Task: estimate the vdW-DF-cx+U result for CdTe<sub>2</sub>Zn [R3m, #160] (-3% biaxial strain parallel to (0001)).
Answer: energy relative to the unstrained cell 13.95 meV/atom and mean in-plane stress, positive in tension -2.473 GPa

Task: estimate the PBE0 result for C2H2N2S [Pnma].
Answer: theoretical band gap 3.89 eV

Task: estimate the HSE06 result for BeCN<sub>2</sub> [I-42d, #122].
Answer: theoretical band gap 5.87 eV

Task: estimate the BEEF-vdW result for Au<sub>2</sub>Ga<sub>2</sub>Pt<sub>3</sub> [R-3m, #166].
Answer: density of states within about 0.2 eV of the Fermi level 0.421 states/eV per atom